Computed values

* KAuCl4 (I4/mcm): LDA elastic constant C33 29.89 GPa, elastic constant C44 0.68 GPa
* In2AlGaO6 (R3): PBEsol elastic constant C33 244.0 GPa, elastic constant C44 77.17 GPa, Poisson's ratio (Hill average) 0.291, longitudinal speed of sound in a polycrystal 6.684 km/s, transverse speed of sound in a polycrystal 3.628 km/s, elastic Debye temperature 547.8 K
* Al2RhRu (P4/mmm): PBE elastic constant C33 344.6 GPa, elastic constant C44 113.2 GPa
* Co2PtNiAl4 (P4/mmm): PBEsol elastic constant C33 230.2 GPa, elastic constant C44 121.5 GPa